| Compound | Symmetry | Functional | K_0 [GPa] |
|---|---|---|---|
| O8 Sc1 Si2 Ta1 | No. 119 | PET-OMAD-S (machine-learned potential) | 222 |
| Cs1 Cu1 Na2 O2 | No. 139 | AM05 | 41 |
| GeSi5 | P2/m | PET-OMAD-S (machine-learned potential) | 84 |
| Cu8 Nb1 Ta1 Ti2 | No. 12 | PET-OMat-S (machine-learned potential) | 153 |
| Hf1 O3 Sn1 | No. 160 | DFT-PBEsol | 129 |
| Au1 K1 O1 | No. 139 | DFT-PBEsol | 33 |
| CsIF₆ (cesium hexafluoroiodate(V)) | No. 166 | PBEsol+D3(BJ) | 16 |
| Mg2Zn3O5 | I-4m2 | DFT-PBEsol | 136 |
| Ir1 Nb1 Ta1 Ti1 | No. 216 | SevenNet-0 (machine-learned potential) | 238 |
| Nb2 Ta2 V1 | No. 12 | PET-OMAD-S (machine-learned potential) | 160 |
| S4 Te3 Y4 | No. 12 | DFT-PBEsol | 55 |
| Mo1 Ta2 W2 | No. 12 | DFT-PBEsol | 268 |